DFT results

1. Te-doped Ge (Fd-3m, 6.8×10²⁰ cm⁻³, 1.56 at.% substitutional Te), periodic dopants in charge state q = 0, undoped lattice parameters from r2SCAN, w/o SOC, CB edge taken as E$_{c}$(L): LAK on r2SCAN geometries (remark: not checked against measurements; the sampled k-points may miss some valleys) height of the Fermi level above the conduction band bottom in the undoped crystal with the same free-electron density and a uniform neutralising background 0.485 eV
2. [Mn(OH)$_{4}$]2- (solvent: water), tetrahedral, sextet: ωB97M-V/SMD//B3LYP-D4 with 12 explicit outer waters mean total intrinsic atomic orbital (IAO) charge of the outer-shell waters -0.85 e
3. Hf$_{0.5}$Zr$_{0.5}$O$_{2}$ on SiO$_{2}$/Si(001), Si atom (bonded to 4 O at 1.61 to 1.64 Å; 2.9 Å into the amorphous SiO2 from the Si/SiO2 interface at the channel's upper face) in a stack: HSE06 (remark: one small model of the interface) Si IAO charge (ground state) 1.82 e
4. N_O defect near the interface between amorphous HfO$_{2}$ and the amorphous InGaZn$_{4}$O$_{7}$ beneath it, 0.5 Å from interface 1 on the amorphous InGaZn$_{4}$O$_{7}$ side: HSE06 (remark: one site in one model; a metastable level; the glass itself may hold the carrier; this method missed its lab check) thermodynamic transition level ε(+1/0) relative to the valence band maximum of amorphous InGaZn$_{4}$O$_{7}$ 1.80 eV, thermodynamic transition level ε(0/-1) relative to the valence band maximum of amorphous InGaZn$_{4}$O$_{7}$ 1.63 eV
5. GaSb, boron interstitial, dopant-favourable growth limit, μ_B − μ_B(elemental) = 0 eV: r2SCAN+rVV10 with HSE06 band edges (remark: an unsure finite-size correction; a lower state may be missing; the guest may have taken a host atom's site; not checked against measurements) defect formation energy ΔH$_{D}$,q (q = +1, E$_{F}$ = E$_{V}$) 3.27 eV, defect formation energy E^f for a mid-gap Fermi level 3.71 eV
6. As_Si at the CoSi$_{2}$(111)/3C-SiC(111) coincidence interface with Si termination on both sides, substituting at the most open Si lattice site, areal density one solute per 1.10 nm², 9:13 cell matching, rotation angle 13.9°, SiC in-plane strains of 1.5% and 1.5%: r²SCAN (remark: not checked against measurements; an idealized interface, with no sites tried inside the SiC) E$_{seg}$ vs. substitutional solute in bulk CoSi$_{2}$ (E$_{seg}$ < 0: segregation favored) -0.72 eV
7. polar orthorhombic ZrO$_{2}$ (space group Pca2_1) with compensating V_O on 1.56% of O sites and Y on 6.25% of cation sites, the dopants filling adjacent cation planes normal to the b axis in turn, 0 GPa, relaxed Zr$_{30}$Y$_{2}$O$_{63}$ supercell, single domain, 1-axis on the long axis, 3-axis on the polarization vector as defined from cubic fluorite: PBEsol (remark: not checked against measurements) elastic tensor component C$_{44}$ 76 GPa, elastic tensor component C$_{55}$ 72 GPa, elastic tensor component C$_{66}$ 107 GPa
8. OsAl [Pm-3m], (111) top surface, current in that plane and perpendicular to [10-1], single crystal with fully diffuse surfaces: r2SCAN + a Boltzmann size-effect model (remark: not checked against measurements; its bulk resistivity comes from a calculation that missed its lab check) square-wire resistivity at 295 K and 5 nm linewidth 18.5 μΩ·cm, square-wire resistivity at 295 K and 10 nm linewidth 12.3 μΩ·cm, square-wire resistivity at 295 K and 20 nm linewidth 9.20 μΩ·cm
9. amorphous phase of In-Ga-Zn-O with 2:1:2 cation stoichiometry, In atom (bonded to 6 O; 3.49 Å from the defect) at an O vacancy (charge +2; the missing O was bonded to 1 Ga and 3 Zn; nearest metals Ga at 2.1 Å, Zn at 2.2 Å, Zn at 2.3 Å, Zn at 2.7 Å and Zn at 3.2 Å): HSE06 on r2SCAN geometries (remark: such values missed their lab check, which had only other elements; a learned potential made the glass; includes a lasting rearrangement of the glass) C_Q (e²qQ/h) of ¹¹⁵In 159 MHz
10. Si3Ge (P-4m2) with P on 0.694% of the Si sites (2.5×10²⁰ cm⁻³), ordered alloy, periodic array of neutral dopants, site beside 4 Si, at the undoped r2SCAN lattice, site symmetry -42m, no spin-orbit coupling: r²SCAN (remark: the same calculation in HSE06 missed its lab check; another form is close in energy, and other methods may prefer it; the sampled k-points may miss some valleys) optical mass m$_{opt}$ with the donors replaced by host atoms and jellium at the same free-electron count 0.436 m_0, intraband plasma frequency of the pure host at equal electron doping with a homogeneous neutralizing background 0.892 eV
11. clean InP(110), reaction Be (adatom) + In (top layer) → Be (top layer) + In (adatom) (incorporation of an adatom), 1.47 nm² cell: r2SCAN+rVV10 (remark: not checked against measurements) incorporation energy (negative if favourable) -1.77 eV
12. TiN(100) surface carrying 2.8 adsorbed bromine atoms per nm², with no adsorbates beforehand, reaction HBr(g) → Br(surface) + 1/2 H2(g), 0.71 nm² supercell: rev-vdW-DF2//r2SCAN+rVV10 (remark: not checked against measurements) ΔE$_{r}$ averaged over coverage from 0 to this value -1.64 eV
13. cleavage of SiFCH$_{3}$* into CH$_{3}$* and SiF* on PtSi(011) terminated by Si (axis convention b < a < c): harmonic transition-state theory on r2SCAN+rVV10//rev-vdW-DF2 (remark: the same calculation in rev-vdW-DF2 missed its lab check on barriers) log₁₀ of the forward rate constant k$_{f}$ (s⁻¹) at 200 °C 1.2, log₁₀ of the forward rate constant k$_{f}$ (s⁻¹) at 300 °C 3.2, log₁₀ of the forward rate constant k$_{f}$ (s⁻¹) at 400 °C 4.6, log₁₀(k_−1/s⁻¹), reverse step, per site with θ = 1 for each reacting adsorbate, T = 300 °C -1.1
14. C14 HfOs$_{2}$, structure optimized with r2SCAN: r²SCAN ballistic conductance per unit area across the (0001) plane 0.580 ×10¹⁵ S/m², ballistic conductance per unit area across the (10$\bar{1}$0) plane 0.389 ×10¹⁵ S/m², ballistic conductance per unit area across the (11$\bar{2}$0) plane 0.393 ×10¹⁵ S/m², ballistic conductance per unit area across the (10$\bar{1}$1) plane 0.453 ×10¹⁵ S/m²
15. monoclinic ZrO$_{2}$, cadmium on the zirconium site: r²SCAN net atomic charge of Cd from Bader analysis, defect charge state 0 1.36 e, net atomic charge of Cd from Bader analysis, defect charge state -2 1.37 e
16. amorphous In-Zn oxide (In:Zn = 5:1), In atom (with a share of the trapped electrons; neighbours O at 2.16, 2.19 and 2.25 Å; nearest metal In at 3.01 Å; 1.9 Å from the defect) at an O vacancy (charge 0; the missing O was bonded to 3 In; nearest metals In at 1.9 Å, In at 2.5 Å, In at 2.5 Å, In at 3.1 Å and In at 3.3 Å): r²SCAN (remark: not checked against measurements; a learned potential made the glass; it may ionize in a larger cell; with the core hole its sign may differ) ΔE$_{B}$(In 1s, initial state) with respect to the pristine-film In average 0.47 eV, initial-state In 1s core-level binding energy shift relative to the same atom in the defect-free structure 0.42 eV